Calculated properties

amorphous InGaZnO4, O atom (bonded to 2 Ga and 1 Zn; 2.64 Å from the defect) at an O vacancy (charge +2; the missing O was bonded to 2 In and 1 Zn; nearest metals Zn at 2.1 Å, In at 2.2 Å, In at 2.4 Å, Ga at 3.1 Å and Ga at 3.4 Å); LAK on r2SCAN geometries (remark: such values missed their lab check; a learned potential made the glass); quadrupole coupling C_Q of ¹⁷O: 4.14 MHz
SiO$_2$ on a Si(110) substrate, Si dangling bond (backed by three Si, a centre of the Pb family) near the interface, 0.9 Å into the Si from interface 1, total charge 0, reaction: Si• + HCl → Si-Cl + H; LC-ωPBE (remark: one path at one site in one model; the released atom ends up bonded, not free; not checked against measurements); forward barrier: 0.37 eV; reverse barrier: 1.42 eV; reaction energy (final less initial state): -1.04 eV